DFT (PBEsol) gives Ga3As2Sb(100) (space group Imm2) (6.2 Å film) (remark: doubtful: the gap is so narrow that the bands may be crossed or inverted) a calculated band gap of 0.05 eV.
DFT (PBEsol) predicts that Zr2Ga(100) (space group I4/mcm) (6.6 Å film) has a surface energy of 2.22 J/m2.
PBEsol+D3(BJ) gives the (001) surface of Mg3Zn2O5 (space group Immm) (15.0 Å film) an ionization potential of 4.30 eV.
DFT (PBEsol) gives the (001) surface plane of zincospiroffite (Zn2Te3O8) (5.8 Å film) a calculated smallest direct gap of 3.337 eV.
BLYP gives InGa2P2As(100) (space group Imm2) (8.1 Å film) an electron affinity of 3.40 eV.
WC gives SnSi2CGe2(100) (space group I-4m2) (7.3 Å film) (remark: doubtful: it includes the strain energy of another functional's geometry) a surface energy of 0.49 J/m2.
SevenNet-0 (machine-learned potential) predicts that IrRuNi2Cu4Al8 (space group Immm) has a volume of 13.1 Å³/atom.
DFT (PBEsol) predicts that Ga2AlP3(100) (space group Imm2) (7.7 Å film) has an ionization potential of 5.50 eV.
DFT (PBE) predicts that gallium substituting for carbon (Ga(C)) in Rb2PtC2 (space group P-3m1) (1 in 12) (remark: doubtful) has a net spin moment of the cell of 0.999 μB and a largest spin moment on one atom of 0.251 μB.
DFT (PBE) predicts that Pd (space group Fm-3m) (remark: doubtful: the average over energy may be far from the value at the Fermi level itself, and can even change the other way) has a density of states within about 0.4 eV of the Fermi level of 1.670 states/eV per atom.
DFT (PBE) predicts that Cu substituting for Ni in CoNi2Si6 (space group P-3m1) (12.5% Cu) has a lattice constant a of 3.837 Å, a lattice constant c of 9.357 Å, a mean distance from the doped site to its 8 nearest neighbours of 2.403 Å and a change in volume per atom of 1.084 %.
In the lab, Al2TiO5 (Cmcm) shows a Young's modulus of 18 GPa (300 to 1260 K, mean over range, likely microcracked ceramic) and a Poisson's ratio of 0.2. DFT (r2SCAN) gives pseudobrookite-type dialuminium titanium pentaoxide a hole mass (harmonic mean over directions) of 1.054 m_e, a shear modulus (Hill average) of 104.8 GPa, a Young's modulus (Hill average) of 268.2 GPa, a Poisson's ratio (Hill average) of 0.280, a longitudinal speed of sound in a polycrystal of 9.596 km/s and a transverse speed of sound in a polycrystal of 5.308 km/s.
PBE+D3(BJ) gives beta-gallium sesquioxide(100) (11.8 Å film) an ionization potential of 6.92 eV.
DFT (PBEsol) gives a neutral missing oxygen atom (v(O)) (next to 1 Mg and 3 Zn) in MgZnO2 (space group Cm) (under +3% of biaxial strain in the (11-20) plane, 32-atom cell, from the pure elements) a formation energy of 4.36 eV.
DFT (PBE) gives Ge substituting for N (next to 2 Si) in Hf3Si3N8 (space group R3) (1 in 16) a lattice constant c of 6.782 Å, a mean distance from the doped site to its 2 nearest neighbours of 2.325 Å and a change in volume per atom of 5.257 %.
DFT-LDA predicts that Sc2Zn2InGaO8 (space group Cm) has a calculated band gap of 1.71 eV.
r²SCAN+rVV10 gives a sheet of WMoSe4 (space group Pmma) (2 layers) an ionization potential of 5.31 eV.
DFT (PBEsol) gives BaTaS3(10-10) (space group P63/mmc) (11.7 Å film) (remark: doubtful) a density of states within about 0.2 eV of the Fermi level of 0.297 states/eV per atom.
DFT (PBEsol) predicts that TaTiSi4(110) (space group F222) (4.1 Å film) has a density of states within about 0.2 eV of the Fermi level of 0.693 states/eV per atom.
DFT (PBE) gives rock-salt titanium(III) nitride(110) (7.4 Å film) a density of states at the Fermi level of 0.445 states/eV per atom.
DFT (PBE) gives a (110) film of NiW (about 9 Å thick, with Mn for the outermost W) a magnetic moment of 0.72 μB/atom.
DFT (r2SCAN) gives nitrogen substituting for carbon (N(C)) in Si5C (space group P3m1) (1 in 4) a density of states within about 0.4 eV of the Fermi level of 0.133 states/eV per atom.
Experimentally, Cu (Fm-3m) has a mean surface energy of 1.7 J/m² (approximate, solid-vapour). DFT (r2SCAN) predicts that the (10-10) surface of hcp Cu (space group P63/mmc) (8.7 Å film) (remark: doubtful: it includes the strain energy of another functional's geometry) has a surface energy of 1.61 J/m2.
DFT (r2SCAN) predicts that CoNi4Al5(110) (space group P4/mmm) (4.0 Å film) (remark: doubtful: it includes the strain energy of another functional's geometry) has a surface energy of 2.00 J/m2.